Simulation summary

crystal; system; method; remark; result
AlH3 adsorbed on Ni(111); -; optB88-vdW//rev-vdW-DF2; the same calculation in rev-vdW-DF2 missed its lab check; "chemisorption or physisorption energy (negative if bound) -2.32 eV; energy of formation from Al(s) and H2(g) -1.11 eV"
PH3 adsorbed on bare monoclinic HfO2(-111); coverage 0.76 per nm², intact; rev-vdW-DF2//r²SCAN+rVV10; not checked against measurements; E_slab+ads − E_slab − E_ads,free -0.68 eV
tricarbonyl(1,3-cyclohexadiene)ruthenium adsorbed on TiN(111), with a full layer of NH in the places of the next N; molecular adsorption, coverage 1.08 nm⁻²; vdW-DF2; "not checked against measurements; an idealized termination"; E_slab+ads − E_slab − E_ads,free -0.57 eV
Ni(CO)4/NiAl(110), clean surface; molecular adsorption, coverage 1.08 nm⁻²; r²SCAN+rVV10; "this method missed its lab check; partly dissociated, with a bond stretched by over 18%; at best metastable, as a reacted form is lower in r2SCAN+rVV10"; E_slab+ads − E_slab − E_ads,free -2.05 eV
H2S on 4H-polytype SiC(000-1) whose top C atoms each carry one H; molecular adsorption, coverage 1.02 nm⁻²; RPBE-D3//r²SCAN+rVV10; not checked against measurements; E_slab+ads − E_slab − E_ads,free -0.20 eV
SiH4 adsorbed on Ru(0001) precovered with 2.5 acac per nm²; 1.59 nm² cell, acac: acetylacetonate; RPBE//rev-vdW-DF2; "the same calculation in rev-vdW-DF2 missed its lab check on clean surfaces; an adsorbed state may be short-lived; only a state on top of the layer, and a chemisorbed one may have been missed; it may split as it lands"; chemisorption or physisorption energy (negative if bound) 0.12 eV
W(NtBu)2(NMe2)2 adsorbed on bare W(110); molecular adsorption, coverage 0.67 nm⁻²; r²SCAN+rVV10; "this method missed its lab check; partly dissociated, with a bond stretched by over 18%; at best metastable, as a reacted form is lower in r2SCAN+rVV10"; E_slab+ads − E_slab − E_ads,free -5.08 eV
atomic F adsorbed on bare tetragonal W2N(001), of the β-Mo2N type; adsorbate density 0.68 nm^-2; RPBE; "the same calculation in r2SCAN+rVV10 missed its lab check; the clean slab may have lower forms; the surface is metastable, as it has a lower form; a bond of the surface opens"; "E_slab+ads − E_slab − E_ads,free -5.03 eV; adsorption energy referenced to half a gas-phase F2 molecule -4.04 eV"
H2O on the bare copper (111) surface; molecular adsorption, coverage 1.14 nm⁻²; r²SCAN+rVV10; this method missed its lab check; E_slab+ads − E_slab − E_ads,free -0.43 eV
H2Se on Si(111) terminated by one H atom per surface Si atom; molecular adsorption, coverage 0.87 nm⁻²; RPBE-D3//r²SCAN+rVV10; not checked against measurements; E_slab+ads − E_slab − E_ads,free -0.15 eV
TiCl4 adsorbed on the clean, buckled-dimer Ge(100)-p(2×2) surface; molecular adsorption, coverage 0.78 nm⁻²; ωB97M-V//r²SCAN+rVV10; the same calculation in r2SCAN+rVV10 missed its lab check; E_slab+ads − E_slab − E_ads,free -1.35 eV
SiFI3 adsorbed on Si-terminated CoSi2(111); -; RPBE//rev-vdW-DF2; the same calculation in rev-vdW-DF2 missed its lab check; "chemisorption or physisorption energy (negative if bound) 0.32 eV; formation energy referenced to gas-phase HF, SiH4, HI and H2 -2.50 eV"
amorphous SiO2 bearing 4.1 Si-CH3 per nm², with adsorbed NF3; molecular adsorption, coverage 0.69 nm⁻²; HSE06-D3//r²SCAN+rVV10; "not checked against measurements; one small patch, and a learned potential made the glass; at best metastable, as a reacted form is lower in r2SCAN+rVV10"; E_slab+ads − E_slab − E_ads,free -0.20 eV
ZrCl4 on β-Si3N4(0001) with 6.0 F and 6.0 NH per nm²; molecular adsorption, coverage 0.67 nm⁻²; rev-vdW-DF2//r²SCAN+rVV10; not checked against measurements; E_slab+ads − E_slab − E_ads,free -0.52 eV
adsorbed Mo(CO)6 on a bare α-MoO3 (010) surface; molecular adsorption, coverage 0.77 nm⁻²; RPBE-D3//r²SCAN+rVV10; not checked against measurements; E_slab+ads − E_slab − E_ads,free -0.35 eV
SiMe2Cl2 adsorbed on bare RuAl(110); coverage 1.00 per nm², intact; r²SCAN+rVV10; "this method missed its lab check; at best metastable, as a reacted form is lower in r2SCAN+rVV10"; E_slab+ads − E_slab − E_ads,free -0.97 eV
SiI3OC(CH3)(CHC(CH3)(O)) adsorbed on Co/Si-terminated CoSi(100); -; RPBE//rev-vdW-DF2; "the same calculation in rev-vdW-DF2 missed its lab check; a lower, chelated state may have been missed"; "chemisorption or physisorption energy (negative if bound) -0.33 eV; formation energy with respect to gaseous CH4, H2O, SiH4, HI and H2 4.10 eV"
Co(0001) with adsorbed CH3OH; -; optB88-vdW//rev-vdW-DF2; the same calculation in rev-vdW-DF2 missed its lab check; "chemisorption or physisorption energy (negative if bound) -0.61 eV; ΔE_form with CH4, H2O and H2 gases as the energy reference 0.54 eV"
C2H6 adsorbed on Si-terminated hexagonal MoSi2(10-11); -; RPBE//rev-vdW-DF2; the same calculation in rev-vdW-DF2 missed its lab check; "chemisorption or physisorption energy (negative if bound) 0.12 eV; formation energy relative to CH4(g) and H2(g) 0.94 eV"
CH3C(CH2)CH3 adsorbed on Al-terminated θ-CuAl2(001); -; r²SCAN+rVV10//rev-vdW-DF2; the same calculation in rev-vdW-DF2 missed its lab check; "chemisorption or physisorption energy (negative if bound) -1.15 eV; formation energy relative to CH4(g) and H2(g) 2.55 eV"
SiCl4/MgO(100), clean surface; molecular adsorption, coverage 0.71 nm⁻²; ωB97M-V//r²SCAN+rVV10; "not checked against measurements; a bond of the surface opens"; E_slab+ads − E_slab − E_ads,free -1.61 eV
NH2 over chlorinated rutile TiO2(110) bearing Cl at 2.6 nm⁻² in terminal and 2.6 nm⁻² in bridging sites; molecular adsorption, coverage 0.87 nm⁻²; rev-vdW-DF2//r²SCAN+rVV10; "not checked against measurements; depends on the slab's thickness"; E_slab+ads − E_slab − E_ads,free -1.47 eV
Rh(111) with adsorbed RhH(PF3)4; -; r²SCAN+rVV10//rev-vdW-DF2; "the same calculation in rev-vdW-DF2 missed its lab check; an adsorbed state has a lower form, perhaps behind a barrier; the slab's lower magnetic state isn't used"; "chemisorption or physisorption energy (negative if bound) -2.22 eV; ΔEf [Rh(s), HF(g), PH3(g), H2(g) reference] -10.58 eV"
SiH4 adsorbed on Mo(110) precovered with 10.7 O per nm²; 1.12 nm² cell; r²SCAN+rVV10//rev-vdW-DF2; "the same calculation in rev-vdW-DF2 missed its lab check on clean surfaces; an adsorbed state may be short-lived; it may split as it lands; the layer has a lower arrangement that the search missed"; chemisorption or physisorption energy (negative if bound) -0.79 eV